Simulation summary

monoclinic HfO2 (P21/c), Mg on Hf's site next to Y on Hf's site, charge 0, spin 1/2, about C1 symmetry, nucleus: Mg with 6 O at 1.98 to 2.30 Å, part of the defect, 2.3 Å from the atom with the most spin; PBEsol on HSE06 geometries (remark: the sign means little, as η is near 1); magnesium-25 quadrupole coupling constant eQV_zz/h -4.28 MHz
I/Au(100) with 11.9 I atoms nm⁻² adsorbed on the originally clean surface, reaction HI(g) → I(surface) + 1/2 H2(g), 1.34 nm^2 surface supercell; RPBE//r²SCAN+rVV10 (remark: r2SCAN+rVV10 missed its lab check; a lower structure may exist; a rebuilt layer, which a real surface needn't reach); mean ΔE_rxn from zero up to this coverage -0.29 eV